Computed values

crystal; symmetry; case; method; remark; result
Cu2NiLaSr; Cmcm; -; r2SCAN; -; "density 6.14 g/cm³; energy above competing phases 75 meV/atom; cohesive energy 3.73 eV/atom; states at Fermi level 0.58 per eV per atom"
BiTeI (10-13) surface; P3m1; -; r2SCAN+D4; -; surface energy 0.29 J/m²
CuNiZrTe2; P3m1; -; r2SCAN+rVV10; the magnetic order is undecided; "largest atomic moment 0.16 μB; magnetisation 0.00 T; size of the spin polarisation at Fermi level 0.00 %; lead of parallel spins over the best other order -1 meV per magnetic atom"
cubic Y2O3; Ia-3; -; r2SCAN; -; net magnetic moment 0.00 μB per atom
AgPt5P; P4/mmm; -; r2SCAN; -; "density 17.04 g/cm³; energy above competing phases 22 meV/atom; cohesive energy 5.17 eV/atom; states at Fermi level 0.72 per eV per atom"
SiAs2Te4; R-3m; -; r2SCAN+rVV10; -; formation energy 0.07 eV per atom
Zr2HfSi (101) surface; P42/n; -; r2SCAN; -; work function 3.55 eV
Ag; -; -; r2SCAN+rVV10; -; formation energy 0.00 eV per atom
Sc2Hf3B2C4; Cmcm; (111) surface; r2SCAN; -; work function 3.57 eV
Be2Hg16CuGdSe20; P-4; -; r2SCAN+rVV10; -; "density 7.65 g/cm³; energy above competing phases 59 meV/atom; cohesive energy 2.42 eV/atom"
TiCuLaBaO6; Pma2; -; r2SCAN+U; -; mass that the first step gives off as O2 1.7 %
ordered Mg2.8125Cd0.1875N2; R3; -; r2SCAN, without spin-orbit coupling, at 300 K; -; "density-of-states mass of the electrons 0.21 mₑ; density-of-states mass of the holes 9.87 mₑ"
1T-HfTe2; P-3m1; -; r2SCAN+D4; -; "barrier to sliding 2.29 meV/Å²; barrier to sliding, at the harder gap if there are two 2.29 meV/Å²"
Cs3SbS4 (010) surface; Pnma; -; r2SCAN+rVV10; -; surface energy 0.26 J/m²
SnSr6O8; Fm-3m; -; r2SCAN; -; formation energy -2.79 eV per atom
Sn2Cu2Co3Hf3Sc2Sb3; R3m; -; r2SCAN; -; volume 18.8 Å³ per atom